DFT results

Sn₄Pt₃RhCa₂ (No. 115), neutral v_Sn defect (site 1 of 3), supercell size: 30 atoms, reference: pure elements
functional: DFT-r2SCAN
formation energy: 1.58 eV

CaAu2In (Fm-3m), neutral Ca-on-Au antisite, 32-atom cell, from the pure elements
functional: r2SCAN+SOC
remark: doubtful
formation energy: 0.24 eV

VSi₂ (No. 139), neutral Va_Si defect, V-rich environment, 27 atoms per supercell
functional: optB88-vdW
remark: doubtful: it includes the strain energy of another functional's geometry
formation energy: 2.08 eV

FeMnCaGe₂ (No. 119), neutral Hᵢ defect, supercell size: 25 atoms, reference: pure elements
functional: DFT-r2SCAN
formation energy: 0.25 eV

LiNaRb₂Te₂ (No. 115), neutral v_Te defect, supercell size: 24 atoms, reference: pure elements
functional: DFT-PBEsol
formation energy: 3.58 eV

PtNi3GeSi3 (R3), neutral Ge vacancy, 32-atom cell, from the pure elements
functional: DFT-PBEsol
formation energy: -0.88 eV

Cu₈CaAs₄ (No. 87), neutral Cuᵢ defect, supercell size: 26 atoms, reference: pure elements
functional: DFT-r2SCAN
formation energy: 0.95 eV

In₃PAsSb (No. 6), neutral v_As defect (site 2 of 2), supercell size: 24 atoms, reference: pure elements
functional: DFT (LDA)
remark: doubtful: it includes the strain energy of another functional's geometry
formation energy: 2.37 eV

RuMgLi₂O₄ (No. 10), neutral Liᵢ defect, supercell size: 32 atoms, reference: pure elements
functional: vdW-DF-cx
remark: doubtful: it includes the strain energy of another functional's geometry
formation energy: -0.62 eV

VInBaF₆ (No. 156), neutral Baᵢ defect, supercell size: 27 atoms, reference: pure elements
functional: r2SCAN+D3(BJ)-ATM
formation energy: -1.70 eV

InAlS2 (Pnma), neutral Al vacancy, 32-atom cell, from the pure elements
functional: MACE-MPA-0 (machine-learned potential)
remark: doubtful: it includes the strain energy of another functional's geometry
formation energy: 1.51 eV

ULi₂N₂ (No. 164), neutral v_Li defect, supercell size: 30 atoms, reference: pure elements
functional: PET-OMat-S (machine-learned potential)
formation energy: -0.09 eV

Al₃Ga₄P₃As₄ (No. 8), neutral As_Al defect (next to 1 As and 3 P), supercell size: 28 atoms, reference: pure elements
functional: DFT (LDA)
remark: doubtful: it includes the strain energy of another functional's geometry
formation energy: 2.50 eV

Tl6SBr4 (P4/mnc), neutral S vacancy, 44-atom cell, from the pure elements
functional: DFT (LDA)
remark: doubtful: it includes the strain energy of another functional's geometry
formation energy: 2.61 eV

Zr₃S₄Se₂ (No. 164), neutral v_Zr defect (next to 6 S), supercell size: 36 atoms, reference: pure elements
functional: DFT (LDA)
remark: doubtful: it includes the strain energy of another functional's geometry
formation energy: 9.30 eV

MoWSn₂S₈ (No. 156), neutral S_Sn defect (site 1 of 2), supercell size: 36 atoms, reference: pure elements
functional: SevenNet-0+D3(BJ) (machine-learned potential)
formation energy: 1.44 eV